Task: estimate the PET-OMat-S (machine-learned potential) result for La₂Ni₂Ga (100) (Cmmm) (9.8 Å thick).
Answer: surface formation energy 1.0 J m-2

Q: What does r2SCAN+rVV10 give for Co₂Ge₃O₈ (100) (C2/m) (14.3 Å thick) (remark: doubtful: it includes the strain energy of another functional's geometry)?
A: The surface formation energy is 0.9 J m-2.

Q: What does PET-OMAD-S (machine-learned potential) give for Cu₈Sn (001) (I4/mmm) (3.7 Å thick)?
A: The surface formation energy is 1.5 J m-2.

Task: estimate the optB88-vdW result for Co₂AuCuSn₄ (101̄0) (P3̄m1) (10.5 Å thick) (remark: doubtful: it includes the strain energy of another functional's geometry).
Answer: surface formation energy 1.0 J m-2

Q: What does r2SCAN give for In₂AsSb (110) (I4̄2d) (6.7 Å thick)?
A: The surface formation energy is 0.5 J m-2.

Task: estimate the LDA result for NiAgBi₂ (101̄0) (P3̄m1) (11.1 Å thick).
Answer: surface formation energy 0.9 J m-2

Q: What does HSE06 give for Fe₅Ga (100) (Cmmm) (5.9 Å thick) (remark: doubtful: it includes the strain energy of another functional's geometry)?
A: The surface formation energy is 2.0 J m-2.

Q: What does LDA give for BiInO₃ (112̄0) (R3c) (8.8 Å thick) (remark: doubtful: it includes the strain energy of another functional's geometry)?
A: The surface formation energy is 1.2 J m-2.

Q: What does r2SCAN give for Ta₃Mo₃C₄ (110) (P4mm) (8.8 Å thick)?
A: The surface formation energy is 1.7 J m-2.

Q: What does r2SCAN give for Ba₂TiSe₄ (100) (I4/mmm) (4.9 Å thick)?
A: The surface formation energy is 0.3 J m-2.

Q: What does r2SCAN give for Cs₂AuBr₇ (100) (I4/mmm) (11.9 Å thick)?
A: The surface formation energy is 0.1 J m-2.

Task: estimate the PBEsol result for the (110) surface of Fr3Bi (Fm-3m) (9.9 Å film).
Answer: surface formation energy 0.2 J m-2

Task: estimate the PET-MAD-S 1.6 (machine-learned potential) result for Y₄AuAl₃ (110) (P4/mmm) (7.6 Å thick).
Answer: surface formation energy 1.2 J m-2

Task: estimate the PET-MAD-S 1.6 (machine-learned potential) result for the (100) surface of Ti2Nb5Mo (I4/mmm) (4.6 Å film).
Answer: surface formation energy 2.2 J m-2

Q: What does HSE12s give for Mg₂C (111) (Fm3̄m) (12.5 Å thick) (remark: doubtful: it includes the strain energy of another functional's geometry)?
A: The surface formation energy is 1.0 J m-2.

Task: estimate the r2SCAN result for FePt₄ (100) (I4/m) (9.2 Å thick).
Answer: surface formation energy 2.3 J m-2

Q: What does PET-OMat-S (machine-learned potential) give for BaNi₂Ga₂ (100) (I4/mmm) (10.4 Å thick)?
A: The surface formation energy is 0.7 J m-2.

Q: What does PET-OMat-S (machine-learned potential) give for TiMoC (112̄0) (R3m) (4.5 Å thick)?
A: The surface formation energy is 3.0 J m-2.

Task: estimate the PBEsol result for Mg₄IrPtIn₂ (112̄0) (P6̄m2) (4.6 Å thick).
Answer: surface formation energy 0.9 J m-2

Q: What does r2SCAN give for the (100) surface of SrSnS2 (P21/m) (8.4 Å film)?
A: The surface formation energy is 0.4 J m-2.

Q: What does HISS give for La₃AuZn₂ (110) (P4/mmm) (7.9 Å thick) (remark: doubtful: it includes the strain energy of another functional's geometry)?
A: The surface formation energy is 0.9 J m-2.

Task: estimate the MACE-MPA-0 (machine-learned potential) result for rh-In₂O₃ (112̄0) (11.0 Å thick).
Answer: surface formation energy 1.2 J m-2

Task: estimate the PBEsol result for Ga₄N₂PAs (010) (Cm) (7.1 Å thick).
Answer: surface formation energy 0.3 J m-2

Task: estimate the BEEF-vdW result for the (11-20) surface of LuBiO3 (R3c) (11.8 Å film) (remark: doubtful: it includes the strain energy of another functional's geometry).
Answer: surface formation energy 1.0 J m-2

Q: What does r2SCAN+D4 give for trigonal Na₃InCl₆ (0001) (6.2 Å thick)?
A: The surface formation energy is 0.2 J m-2.

Q: What does SCAN+rVV10 give for Rb₂AgNbSe₄ (100) (Fddd) (4.5 Å thick) (remark: doubtful: it includes the strain energy of another functional's geometry)?
A: The surface formation energy is 1.0 J m-2.

Q: What does r2SCAN give for MgRhIn₂ (001) (Cmcm) (8.4 Å thick)?
A: The surface formation energy is 1.0 J m-2.

Task: estimate the PET-OMat-S (machine-learned potential) result for CeTiGe (100) (I4/mmm) (4.0 Å thick).
Answer: surface formation energy 1.0 J m-2

Q: What does PBEsol give for VAu₃ (100) (P4/nmm) (6.2 Å thick)?
A: The surface formation energy is 1.4 J m-2.

Q: What does PET-OMAD-S (machine-learned potential) give for Zr₂C (101̄1) (R3̄m) (11.3 Å thick)?
A: The surface formation energy is 2.0 J m-2.

Q: What does N12 give for Au₄Al (001) (P2₁3) (6.9 Å thick) (remark: doubtful: it includes the strain energy of another functional's geometry)?
A: The surface formation energy is 1.1 J m-2.

Q: What does PET-OMat-S (machine-learned potential) give for Cs₂NaFeH₆ (112̄0) (P3̄m1) (9.2 Å thick)?
A: The surface formation energy is 0.2 J m-2.